compound & symmetry & system & functional & result & experimental value \\
\hline
vanadium antimonate & C2/c & - & r²SCAN+D4 & mass per unit volume 5.07 g/cc; energy relative to competing phases 82 meV/atom & VSbO4 (P42/mnm): density 5980 kg/m³ \\
CsYS2 & R-3m & - & r²SCAN+rVV10 & B_0 47 GPa & - \\
MgB & P63/mmc & - & r²SCAN & B_0 80 GPa & - \\
LaTe3 & P21/m & - & r²SCAN+D4 & E_f -1.06 eV atom⁻¹ & - \\
GaAl2N3 & Cmc2_1 & (310)-oriented surface & r²SCAN & surface energy σ 2.22 J/m² & - \\
Mg12Sb3AsN4 & P4/mmm & face: (1 1 0), atoms: as cut & a search for surface states (r²SCAN+rVV10) & calculated part of the energy gap E_g taken up by surface states 1.38 eV & - \\
ordered Ga0.25Al0.75As & P6_3mc & - & HSE06 & average volume per atom 23.0 Å³/atom & - \\
ZnAl4As4Se & R3m & - & r²SCAN & B_0 73 GPa & - \\
TiW2O6 & P21/c & (11-1) surface & r²SCAN & surface energy σ 1.29 J/m² & - \\
ZrW2B3 & Cmcm & - & r²SCAN & average volume per atom 11.2 Å³/atom & - \\
YAlSiTe & P-3m1 & - & r²SCAN+rVV10 & E_f -0.77 eV atom⁻¹ & - \\
Hf2Sb & I4/mmm & (116)-oriented surface & PBEsol & work function 3.87 eV & - \\
Eu6ClF13 & P2_1/m & - & HSE06 & calculated E_gap 0.12 eV & - \\
Li2CaHf2N4 & R-3m & - & r²SCAN & average volume per atom 11.3 Å³/atom & - \\
Ca6ZrO8 & Fm-3m & - & r²SCAN0 & calculated E_gap 6.91 eV & - \\
ordered Ga1.5Al0.5O3 & Pna2_1 & - & r²SCAN+rVV10 & E_f -2.44 eV atom⁻¹ & - \\